According to DFT (PBEsol), the monoclinic Ti10O19 (001) surface in C2/m, No. 12 has a surface energy of 0.63 J m⁻².